* orthorhombic germanium(II) sulfide [Pnma]: the study of doping limits (r²SCAN+rVV10, against HSE06's band edges) EF − EV at the p-type doping limit -0.28 eV, depth of the n-type pinning level below the bottom of the conduction band 0.64 eV
* Te2O5 (tellurium pentoxide) [P21]: the study of doping limits (r²SCAN+rVV10, against HSE06's band edges) EF − EV at the p-type doping limit 0.92 eV, depth of the n-type pinning level below the bottom of the conduction band 0.07 eV
* Ba2Cu2ZrS5 [C2/m]: the study of doping limits (r²SCAN, against HSE06's band edges) EF − EV at the p-type doping limit -0.44 eV, depth of the n-type pinning level below the bottom of the conduction band -0.42 eV